DFT results

| formula | space group | method | result |
|---|---|---|---|
| ZrMo2O8 | C2/c | r2SCAN meta-GGA | avg. Bader charge (Zr) 2.75 e; avg. Bader charge (Mo) 2.79 e; avg. Bader charge (O) -1.04 e |
| ZrIn3 | I4/mmm | r2SCAN meta-GGA | shear modulus 54.2 GPa; elastic modulus (E) 134 GPa; lateral contraction ratio ν 0.24; ρ_calc 8.08 g cm⁻³; bulk modulus 85.2 GPa; elastic anisotropy (universal index) 0.52 |